compound; space group; case; measured; theory; result
NiAs-type MoN; P63/mmc, No. 194; (11-20) biaxial strain, ε = +0.75%; -; PW91; "density of states within about 0.2 eV of the Fermi level 0.493 states/eV per atom; mean Fermi velocity 6.662 10⁵ m/s"
Zn2N (zinc nitride); R-3m, No. 166; -; -; PBE+D3(BJ); formation energy 0.36 eV per atom
GaP (gallium phosphide); -; -; density 4.129 g/cm³ (300 K), a = 5.451 Å (zincblende, 298 K); DFT (PBE); "density 4.015 g/cm³; mean distance to the nearest neighbour 2.383 Å; lattice constant a 5.502 Å; mean distance from the P site to its 4 nearest neighbours 2.383 Å"
TiWAs2 (titanium tungsten arsenide); Imm2, No. 44; (010) biaxial strain, ε = +1%; -; DFT (PBEsol); "energy relative to the unstrained cell 2.199 meV/atom; mean in-plane stress, positive in tension 2.430 GPa"